* calcium-doped Hf₀.₅Zr₀.₅O₂ in the polar Pca2_1 phase, Ca on 3.12% of cation sites with compensating V_O on 1.56% of O sites, epitaxially strained to the (111) plane of the polar phase at 0% biaxial strain, in its own lowest-energy orientation, single Zr₁₆Hf₁₅CaO₆₃ SQS: r2SCAN+rVV10 (remark: not checked against measurements) pseudocubic lattice parameter, shortest axis 5.049 Å, intermediate-length cell edge in the pseudocubic setting 5.083 Å, largest pseudocubic lattice parameter 5.251 Å
* Si(100)-(2×1) slab fully H-capped at the dimers, one H per dimer atom, etch step H2O2(g) → H2O (near the surface, with no covalent bond to it) + O (on its neighbour Si and a further Si), with the surface's Si-Si parted (the first reaction of H2O2 near the Si-Si back bond of (*Si)2(*SiH)SiH), 1.18 nm^2 surface supercell: transition-state theory on RPBE//r2SCAN+rVV10 (remark: r2SCAN+rVV10 missed its lab check on barriers; another bond may react more easily) log10 r (r in s⁻¹ per free site) from the gas phase at 1 Torr, 25 °C -14.2, log10 r (r in s⁻¹ per free site) from the gas phase at 1 Torr, 250 °C -7.2, log10 r (r in s⁻¹ per free site) from the gas phase at 1 Torr, 600 °C -3.3
* α-quartz silicon(IV) oxide (No. 154), point defect Agᵢ, M_tot = 0 μ_B at q = +1, M_tot = 1 μ_B at q = 0: HSE (remark: one charge is never the lowest (negative U); one vibration describes it poorly; from an extrapolated curve; such barriers missed their lab check, and real ones can be far lower) height of the crossing point above the initial-state minimum in the configuration coordinate diagram, electron capture at q = +1 0.07 eV, ΔEb for e⁻ capture (Marcus), initial charge state +1 0.00 eV
* InP (F-43m), Zr on In's site at the coherent twin boundary on (111), a rotation twin, charge +1: HSE06 on r2SCAN geometries (VASP) (remark: not checked against measurements; uncertain by about 0.005 eV from the potential step across the fault) dopant segregation energy at the site closest to the fault plane, taken from the side of the polar fault with the lower dopant energy, negative values meaning segregation is favored -0.041 eV
* a-InGaZnO (In:Ga:Zn = 4:2:3), Zn atom (bonded to 4 O at 1.92 to 2.11 Å), sample 4, generated by quenching, no defect introduced: r²SCAN (remark: such values missed their lab check; a learned potential made the glass) ⁶⁷Zn NQCC (C_Q) -25.0 MHz, asymmetry ηQ of the quadrupole coupling tensor 0.61
* bare monoclinic HfO2(001), ordered monolayer of the thiol C6H6S (R-SH → RS* + H*, R = phenyl, H* on a surface anion), 2.53 molecules per nm², 2 per cell: rev-vdW-DF2 (remark: this kind of calculation missed its lab check; includes a rearrangement of the surface) ML thickness (top atom of uncoated substrate to top atom of film, leaving out H) 4.1 Å
* amorphous Si₃N₄, surface groups: 4.3 NH₂/nm² + 4.3 NH/nm², isopropanol adsorbed, simulation cell cross-section 1.16 nm²: rev-vdW-DF2//r2SCAN+rVV10 (remark: not checked against measurements; one patch of a glass that a learned potential made; the slab has a lower form) molecular adsorption energy, E(surface + molecule) − E(surface) − E(molecule) -0.84 eV
* reaction WOCl4(g) + 5/2 Si2H6(g) → WSi2(s) + 2 SiCl2(g) + SiO(g) + 15/2 H2(g): ωB97M-V with measured sublimation enthalpies and rev-vdW-DF2's formation energy of the solid (remark: this method missed its lab check) reaction enthalpy ΔH at T = 298 K -0.64 eV